First-principles data

Ca2LaIr(100) surface (Pnma, no. 62), film 7.5 angstroms in thickness; vdW-DF-cx; N(E) within ~0.2 eV of EF: 0.829 states/eV per atom
NpAl4(100) surface (Imma, no. 74), film 4.4 angstroms in thickness; SOGGA (remark: not the ground state; doubtful); N(E) within ~0.2 eV of EF: 1.999 states/eV per atom; electron spin polarization in an energy window around EF: 63.08 %
Pd6Ag2B(111) surface (Fm-3m, no. 225), film 9.3 angstroms in thickness; PBEsol; N(E) within ~0.2 eV of EF: 0.465 states/eV per atom
ScPd4Au (Cmmm), (100) surface, 4.0 Å film; r²SCAN; N(E) within ~0.2 eV of EF: 0.415 states/eV per atom